Formula & Symmetry & System & Method & Result \\
\hline
Hf5Ge3B & P63/mcm & (10-10) surface & r2SCAN & DFT-r2SCAN adsorption energy of atomic oxygen -2.90 eV \\
Zr4CN & Imma & (110) surface, slab: large & r2SCAN & DFT-r2SCAN adsorption energy of atomic oxygen -3.723 eV \\
Fe5Ni3 & Cmmm & (0 2 1) face, slab: large & r2SCAN & DFT-r2SCAN adsorption energy of atomic oxygen -1.139 eV \\
Fe11Si5 & Pm-3m & (110) surface & r2SCAN & DFT-r2SCAN adsorption energy of atomic oxygen -1.225 eV \\
BiRu2O6 & P-31m & (0001) face & r2SCAN & DFT-r2SCAN adsorption energy of atomic oxygen 2.106 eV; OOH adsorption energy (r2SCAN) 3.72 eV; ΔE(O*) − ΔE(OOH*) computed with r2SCAN -1.61 eV \\
Fe5Co4Ge & C2/m & (0 1 0) face, slab: large & r2SCAN & DFT-r2SCAN adsorption energy of atomic oxygen -0.973 eV \\
NiGe2 & Fm-3m & (111) surface & r2SCAN & DFT-r2SCAN adsorption energy of atomic oxygen 0.84 eV; DFT-r2SCAN adsorption energy of atomic nitrogen 1.33 eV; r2SCAN-calculated ΔΔE_ads(N − O) 0.49 eV \\
Pd2Te3 & R-3m & (0001) face & r2SCAN & DFT-r2SCAN adsorption energy of atomic oxygen 2.015 eV; OOH adsorption energy (r2SCAN) 4.30 eV; ΔE(O*) − ΔE(OOH*) computed with r2SCAN -2.28 eV \\
Sc3Pd2Hg3 & P-62m & (10-10) face & r2SCAN & DFT-r2SCAN adsorption energy of atomic oxygen -2.90 eV \\
tetragonal Fe2B & - & (2 1 1) face & r2SCAN & DFT-r2SCAN adsorption energy of atomic oxygen -0.74 eV; DFT-r2SCAN adsorption energy of atomic nitrogen -0.66 eV; r2SCAN-calculated ΔΔE_ads(N − O) 0.084 eV \\
ordered MnFe2Ge0.5Si0.5 & R-3m & (11-20) face & r2SCAN & DFT-r2SCAN adsorption energy of atomic oxygen -1.573 eV \\
Tm3Ni6Si2 & Im-3m & (1 1 0) face & r2SCAN & DFT-r2SCAN adsorption energy of atomic oxygen -3.89 eV; DFT-r2SCAN adsorption energy of atomic carbon 1.19 eV; r2SCAN-calculated ΔΔE_ads(C − O) 5.07 eV \\
Ti2S3 & C2/m & (1 0 -1) face & r2SCAN & DFT-r2SCAN adsorption energy of atomic oxygen -0.50 eV; OH adsorption energy (r2SCAN) -0.73 eV; ΔE(O*) − ΔE(OH*) computed with r2SCAN 0.23 eV \\
beta-Mn-type Mo3Re2C & - & (1 0 0) face & r2SCAN & DFT-r2SCAN adsorption energy of atomic oxygen -1.91 eV; DFT-r2SCAN adsorption energy of atomic nitrogen -2.15 eV; r2SCAN-calculated ΔΔE_ads(N − O) -0.24 eV \\
BaRh2Bi2 & P2_1/m & (1 0 0) face & r2SCAN & DFT-r2SCAN adsorption energy of atomic oxygen 0.099 eV; OOH adsorption energy (r2SCAN) 2.34 eV; ΔE(O*) − ΔE(OOH*) computed with r2SCAN -2.24 eV \\
ScTaN2 & P6_3/mmc & (10-10) face & r2SCAN & DFT-r2SCAN adsorption energy of atomic oxygen -2.864 eV \\
D022 TaGa3 & - & (1 1 2) face & r2SCAN & DFT-r2SCAN adsorption energy of atomic oxygen -1.136 eV \\
Pd3S2 & R32 & (10-14) surface & r2SCAN & DFT-r2SCAN adsorption energy of atomic oxygen 1.79 eV \\
Fe5Al4Si & P4/mmm & (105) surface & r2SCAN & DFT-r2SCAN adsorption energy of atomic oxygen -1.03 eV; DFT-r2SCAN adsorption energy of atomic carbon 2.59 eV; r2SCAN-calculated ΔΔE_ads(C − O) 3.628 eV \\
Fe5Si2B & I4/mcm & (001) surface & r2SCAN & DFT-r2SCAN adsorption energy of atomic oxygen -0.57 eV; DFT-r2SCAN adsorption energy of atomic nitrogen -0.94 eV; r2SCAN-calculated ΔΔE_ads(N − O) -0.368 eV \\
GdNiGe & Pnma & (1 0 1) face & r2SCAN & DFT-r2SCAN adsorption energy of atomic oxygen -1.941 eV \\
Fe5Ni4 & I4/mmm & (3 0 1) face & r2SCAN & DFT-r2SCAN adsorption energy of atomic oxygen -0.946 eV \\
Zr2Co17 & R-3m & (10-11) face & r2SCAN & DFT-r2SCAN adsorption energy of atomic oxygen -1.683 eV \\
YPtGe & Pnma & (101) surface, slab: large & r2SCAN & DFT-r2SCAN adsorption energy of atomic oxygen -1.391 eV \\